Computed values

transition-state theory on HSE06-D3(BJ)//r2SCAN+rVV10 run on otherwise clean InP(001)-2×4 with mixed dimers, reaction C2H5* → H* + C2H4(g) (β-hydride elimination; the group's β H atom goes to a surface P atom that is bonded to its site) at the two atoms of one dimer (In-C2H5 and bare P), 2.77 nm² cell (remark: not checked against measurements) finished: log k (base 10, s⁻¹), 400 °C = 6.0, log k (base 10, s⁻¹), 550 °C = 7.2, log k (base 10, s⁻¹), 700 °C = 8.0